crystal & symmetry & case & method & remark & result \\
\hline
Mg$_{2}$STe & R3m & - & PBEsol & - & elastic constant C33 75.93 GPa; elastic constant C44 11.39 GPa; Poisson's ratio (Hill average) 0.353; longitudinal speed of sound in a polycrystal 4.488 km/s; transverse speed of sound in a polycrystal 2.139 km/s; elastic Debye temperature 237.2 K \\
InGaAlAs3 & Imm2 & - & PET-OMAD-S+D3(BJ) (machine-learned potential) & - & lowest optical phonon at the zone centre (negative if imaginary) 50.33 cm⁻¹; mean lattice thermal conductivity at 300 K 13.89 W/(m K); mean lattice thermal conductivity at 300 K with a single isotope of each element 13.95 W/(m K) \\
GaTeY$_{2}$ & R$\bar{3}$m & on the lattice of La2GaTe & PBEsol & - & resistivity times mean free path, ρλ (in the basal plane) 19.70 10⁻¹⁶ Ω m²; resistivity times mean free path, ρλ (along c) 75.94 10⁻¹⁶ Ω m² \\
In2SbBi & I-42d & - & AM05 & doubtful: it includes the strain energy of another functional's geometry & energy of formation -0.03 eV/atom \\